formula & symmetry & case & theory & result \\
\hline
Nb5Cr & Cmmm & Zr substituting for Nb (site 2 of 3), 10% Zr & LDA & N(E) within ~0.4 eV of E$_{F}$ 1.304 states/eV per atom \\
monoclinic YPd$_{8}$Ga$_{4}$ & C2/m & Hg$_\text{Ga}$, 1 out of 8 & r2SCAN & energy of substitution 1.45 eV \\
tetragonal VW$_{2}$B$_{2}$ & P4/mbm & Ti$_\text{V}$, 1 out of 6 & PBEsol & energy of substitution -0.15 eV \\
hexagonal Pd$_{6}$SnSb$_{2}$ & P$\bar{6}$2m & - & WC & N(E) within ~0.2 eV of E$_{F}$ 0.385 states/eV per atom \\